First-principles data

- Rb3CdCr2Cl9 (#164): HSE06 hybrid DFT magnitude of the largest Cr magnetic moment within atomic spheres 3.50 Bohr magnetons
- Pd6Au5Te (#71): r2SCAN meta-GGA optical dielectric constant (real part, 633 nm) -6.8, imaginary part of the dielectric constant at a wavelength of 633 nm 18